Compound	Space group	Case	Functional	Remark	Isotropic ²⁹Si hyperfine coupling a [MHz]	Axial ²⁹Si hyperfine coupling b (A∥ = a + 2b) [MHz]
diamond cubic Si	Fd-3m, No. 227	Tc in an interstitial position (Tc_i), charge 0, spin 1/2, about D2d symmetry, nucleus: Si with 4 Si at 2.33 to 2.36 Å, 4.78 Å from the atom with the most spin, mean of 4 alike	HSE06 hybrid DFT	sensitive to the k-mesh; the isotropic part lacks core polarization	6.36	0.22